Calculated properties

| Formula | Symmetry | Case | Theory | Remark | Result |
|---|---|---|---|---|---|
| (2×2)-O/Ru(0001) (0.25 ML, hcp hollow) | - | C atom (bonded to 3 C, and to 2 Ru of the surface) of intact adsorbed benzaldehyde, adsorbed at an areal density of 0.99/nm² | PBEsol ΔSCF on r2SCAN+rVV10 geometries | not checked against measurements; a bond of the surface opens | core-level C 1s binding-energy shift (relative to C bonded to 3 C in gaseous benzaldehyde, after adding the adsorbate-free surface's work function) -1.06 eV |
| W(110) (clean surface) | - | C atom (in C4H4; bonded to H and C, and to 2 W of the surface) of reacted thiophene (split into C4H4 (on W) and S (on W)), adsorbed at an areal density of 0.88/nm² | RPBE ΔSCF on r2SCAN+rVV10 geometries | not checked against measurements; other products may be lower | core-level C 1s binding-energy shift (relative to C bonded to H, C and S in gaseous thiophene, after adding the adsorbate-free surface's work function) -3.03 eV |
| bare CoSi2(111), ending in a Si-Co-Si trilayer | - | C atom (bonded to O and Mo, and to Co of the surface) of intact adsorbed Mo(CO)6, coverage 0.91 per nm² | RPBE ΔSCF on r2SCAN+rVV10 geometries | not checked against measurements; at best metastable, as a reacted form is lower | chemical shift ΔE_b of the C 1s photoelectron line after adding the work function of the surface without adsorbates, taking C attached to O and Mo in gas-phase Mo hexacarbonyl as zero -2.93 eV |
| 4H-SiC | P6₃mc, No. 186 | nitrogen at an interstitial site next to the carbon self-interstitial, 4H polytype, charge -1, on the C site with 4 Si at 1.89 Å, atom: C with 2 C at 1.52 to 1.56 Å and 2 Si at 1.72 to 1.97 Å, part of the defect | HSE06 ΔSCF on r2SCAN geometries | such values missed their lab check | C 1s XPS chemical shift vs. the mean of all carbon sites in the defect-free crystal -1.14 eV |
| β-Si3N4(0001) with 6.0 NH2 and 6.0 NH per nm² | - | C atom (bonded to 3 H and N; one of 6 alike) of intact adsorbed Al(NMe2)3, coverage 0.67 per nm² | r2SCAN ΔSCF on r2SCAN+rVV10 geometries | not checked against measurements | C 1s core-level shift (CLS) with respect to carbon bonded to 3 H and one N in the free tris(dimethylamido)aluminium molecule -2.06 eV; initial-state part of the C 1s shift (relative to C bonded to 3 H and N in gaseous Al(NMe2)3) -1.14 eV; final-state (screening) part of the C 1s shift (relative to C bonded to 3 H and N in gaseous Al(NMe2)3) -0.92 eV |
| clean (100)-oriented TiN surface | - | C atom (bonded to H and 2 C) of intact adsorbed acetylacetone (enol), adsorbed at an areal density of 0.86/nm² | RPBE ΔSCF on r2SCAN+rVV10 geometries | not checked against measurements | core-level C 1s binding-energy shift (relative to C bonded to H and 2 C in gaseous Hacac, after adding the adsorbate-free surface's work function) -2.97 eV |
| amorphous Al₂O₃ surface with OH at an areal density of 7.2 nm⁻² | - | C atom (bonded to 3 H and Si; C-Si 1.88 Å; one of 2 alike) of intact adsorbed trimethyl(pyrrolidino)silane, adsorbed at an areal density of 0.90/nm² | HSE06 ΔSCF on r2SCAN+rVV10 geometries | not checked against measurements; one small patch, and a learned potential made the glass; the surface is metastable, as it has a lower form; a bond of the surface opens | core-level C 1s binding-energy shift (relative to C bonded to 3 H and Si in gaseous SiMe3(NC4H8)) 0.56 eV |
| Ir(111) (clean surface) | - | C atom (bonded to 3 H and C; one of 2 alike) of intact adsorbed AlMe2(OiPr), adsorbed at an areal density of 0.98/nm² | RPBE ΔSCF on r2SCAN+rVV10 geometries | not checked against measurements; partly dissociated, with a bond stretched by over 18% | core-level C 1s binding-energy shift (relative to C bonded to 3 H and C in gaseous AlMe2(OiPr), after adding the adsorbate-free surface's work function) -0.51 eV |
| bare anatase TiO2(101) | - | C atom (in C3H9Si; bonded to 3 H and Si; one of 3 alike) of the adsorbed product of the step SiMe3(NMe2) → SiMe3* + NMe2*, coverage 0.86 per nm² | HSE06 ΔSCF on r2SCAN+rVV10 geometries | not checked against measurements; the product may have lower forms | C 1s CLS (reference: C bonded to 3 H and 1 Si in gaseous TMSDMA) -0.10 eV |
| hydroxylated m-HfO₂(001) at a bridging OH coverage of 7.6 nm⁻² | - | C atom (in C6H16HfN2; bonded to 3 H and C; one of 2 alike) of the adsorbed product of the step O-H* + O-Hf(NEtMe)3* → (O)2Hf(NEtMe)2* + HNEtMe (earlier: Hf(NEtMe)4 binds at O-H and loses NEtMe as HNEtMe), adsorbed at an areal density of 0.95/nm² | PBEsol ΔSCF on r2SCAN+rVV10 geometries | not checked against measurements; the product may have lower forms | C 1s XPS chemical shift with respect to C bonded to 3 H and one C in gaseous tetrakis(ethylmethylamido)hafnium -0.62 eV |
| clean Si(100)-p(2×2) with buckled dimers | - | C atom (bonded to 3 H and B; one of 3 alike) of intact adsorbed BMe3, adsorbed at an areal density of 0.85/nm² | HSE06 ΔSCF on r2SCAN+rVV10 geometries | not checked against measurements; at best metastable, as a reacted form is lower | core-level C 1s binding-energy shift (relative to C bonded to 3 H and B in gaseous BMe3) -2.32 eV |
| bare amorphous InGaZnO4 | - | C atom (in CH3Al; bonded to 3 H and Al) of the adsorbed product of the step AlMe2* → AlMe* + Me* (earlier: AlMe3 monomer dissociates at its bond to Me), coverage 0.86 per nm² | HSE06 ΔSCF on r2SCAN+rVV10 geometries | not checked against measurements; one small patch, and a learned potential made the glass; the product may have lower forms | C 1s core-electron binding energy shift (ΔCEBE) relative to C attached to 3 H and Al in an isolated Al(CH3)3 molecule 0.07 eV |
| bare Mo(110) | - | C atom (in CO; bonded to O, and to 3 Mo of the surface) of the adsorbed product of the step CoCp(CO)2 → Co(C5H5)(CO)* + CO*, coverage 0.89 per nm² | r2SCAN ΔSCF on r2SCAN+rVV10 geometries | not checked against measurements; the product may have lower forms | C 1s core-level shift (CLS) referenced to gaseous CpCo(CO)₂ (C bonded to O and Co) after addition of the adsorbate-free substrate's work function -3.70 eV; initial-state part of the C 1s shift (relative to C bonded to O and Co in gaseous CoCp(CO)2, after adding the adsorbate-free surface's work function) -0.06 eV; final-state (screening) part of the C 1s shift (relative to C bonded to O and Co in gaseous CoCp(CO)2, after adding the adsorbate-free surface's work function) -3.64 eV |
| dried amorphous SiO₂ substrate with exposed, strained silicon sites and 1.4 × 10¹⁴ free OH groups per cm² | - | C atom (in C4H10O3P; bonded to 3 H and C) of reacted BuPO3H2 (split into C4H10O3P (on Si) and H (on O)), adsorbed at an areal density of 0.69/nm² | r2SCAN ΔSCF on r2SCAN+rVV10 geometries | not checked against measurements; one small patch, and a learned potential made the glass; the surface is metastable, as it has a lower form; other products may be lower | core-level C 1s binding-energy shift (relative to C bonded to 3 H and C in gaseous BuPO3H2) -0.21 eV; initial-state part of the C 1s shift (relative to C bonded to 3 H and C in gaseous BuPO3H2) 0.36 eV; final-state (screening) part of the C 1s shift (relative to C bonded to 3 H and C in gaseous BuPO3H2) -0.57 eV |
| bare NiAl(110) | - | C atom (bonded to H, 2 C and Hf; one of 5 alike) of intact adsorbed HfCp(NMe2)3, coverage 1.08 per nm² | PBEsol ΔSCF on r2SCAN+rVV10 geometries | not checked against measurements; the hole is probably overscreened in this small cell; a charge-transfer final state, so the main line may lie higher | core-level C 1s binding-energy shift (relative to C bonded to H, 2 C and Hf in gaseous HfCp(NMe2)3, after adding the adsorbate-free surface's work function) 0.25 eV |
| Rh(111) (clean surface) | - | C atom (bonded to 3 H and N; one of 4 alike) of intact adsorbed SiMe2(NMe2)2, adsorbed at an areal density of 1.01/nm² | RPBE ΔSCF on r2SCAN+rVV10 geometries | not checked against measurements | C 1s CLS (reference: C bonded to 3 H and N in gaseous BDMADMS, adsorbate-free surface WF added) -0.33 eV |